Calculated properties

DFT (r2SCAN) predicts that a free-standing [100] nanowire (d = 1.15 nm) of tetragonal Al₃Zr in I4/mmm (Strukturbericht D0₂₃, 24 atoms per translational repeat, stoichiometry Al₁₈Zr₆, at 300 K, longitudinal current) (remark: not checked against measurements; magnetic here, unlike the bulk, perhaps spuriously; functionals differ widely on its moments; another spin state competes) has a conductance in the ballistic limit (Fermi energy shifted by -0.2 eV) of 3.70 G₀, a conductance in the ballistic limit (Fermi energy shifted by -0.1 eV) of 2.96 G₀, a conductance in the ballistic limit (Fermi energy shifted by +0.1 eV) of 4.07 G₀ and a conductance in the ballistic limit (Fermi energy shifted by +0.2 eV) of 4.76 G₀.